Computed values

Zn<sub>x</sub>Mg<sub>1−x</sub>Se (x = 0.6875)/MgS<sub>1−x</sub>Se<sub>x</sub> (x = 0.0625) heterojunction, (110) orientation, at the in-plane lattice constant of ZnSe; HSE06+SOC; electron barrier from the first layer into the second 0.488 eV; hole barrier from the first layer into the second 1.257 eV; calculated first layer's gap 2.597 eV; calculated second layer's gap 4.342 eV
hexagonal MoTe<sub>2</sub>(0001) with a paraelectric BaAl<sub>2</sub>O<sub>4</sub>(0001) overlayer; r²SCAN+rVV10 with HSE06 band edges; valence offset (film less substrate) -1.82 eV; conduction offset (film less substrate) 2.61 eV